HSE06 hybrid DFT predicts that the N-vacancy pair (N(O)–V(O)) in m-HfO2 (charge 0, spin 1/2, on the O site with 4 Hf at a mean 2.20 Å and the O site with 3 Hf at a mean 2.08 Å, about C1 symmetry, nucleus: Hf with 5 O at 2.07 to 2.17 Å and 1 N at 2.12 Å, 4.1 Å from the atom with the most spin) (remark: hardly checked against measurements for such a metal; the orbital term is left out, and may be large; the isotropic part lacks core polarization) has a principal ¹⁷⁷Hf hyperfine value (smallest in size) of 55.2 MHz, a principal ¹⁷⁷Hf hyperfine value (middle in size) of 59.7 MHz and a principal ¹⁷⁷Hf hyperfine value (largest in size) of 76.5 MHz.